Calculated properties

near-interface dangling-bond defect on a Si atom bonded to three O atoms, in SiO2 on (001) silicon (model 3), 3.6 Å into the amorphous SiO2 from interface 2, total charge 0, reaction: Si• + NH3 → Si-NH2 + H | r²SCAN+rVV10 + transition-state theory with a kT/h prefactor (remark: one path at one site in one model; the bonds that change differ from those named; the products have a lower arrangement; not checked against measurements) | common logarithm of the zero-point-corrected back-reaction rate in s⁻¹ at 125 °C 9.5 | common logarithm of the zero-point-corrected back-reaction rate in s⁻¹ at 400 °C 11.1
InF3(s) [R-3c], etch reaction InF3(s) + 2 CH4(g) → InF(CH3)2(g) + 2 HF(g) | ωB97M-V//r²SCAN+rVV10 (remark: only r2SCAN+rVV10 has a lab check's verdict) | overall ΔE per removed atom 4.70 eV
clean (100)-oriented TiN surface, reaction [C2H3O2]* + Mo(C6H6)2 → [C2H3O2]Mo(C6H6)* + C6H6 at a full inhibitor layer of acetic acid (bound by AcOH → C2H3O2* + ½ H2; 5.6 per nm²), cell footprint 1.78 nm², gas pressure set to 10 Pa | transition-state theory on optB88-vdW//r²SCAN+rVV10 (remark: not checked against measurements; with estimated vibrations) | Ea for desorption of the gaseous product (Arrhenius, 250 °C) 0.61 eV | log10 of the desorption rate constant of the gaseous product in s⁻¹ at 250 °C 10.0
borophosphosilicate glass (BPSG) with 3 B and 2 P atoms per 14 Si atoms (Si28B6P4O75 cell), reaction P=O + H2O → P(OH)-OH of one molecule with one P=O bond, at one 1.45 Å bond picked as typical, with the attacked P bonded to O at 1.45, O at 1.57, O at 1.57 and O at 1.58 Å, and the double bond's O to P at 1.45 Å, the 2nd of 2 such | r²SCAN+rVV10 (remark: the glass is a bond-switching model) | zero-point vibrational energy correction for the pre-reactive complex with respect to the separated molecule and glass 0.08 eV | ZPE(TS) − ZPE(free gas) − ZPE(empty glass) -0.01 eV | ZPE-corrected minus uncorrected reaction energy (both measured from the free gas and the empty glass) 0.14 eV